Mn2CdHgS3Se (Pm) was studied in HSE06 hybrid DFT (remark: not the ground state), where its Mn-site bond length averaged over the 4 nearest neighbours equals 2.485 Å.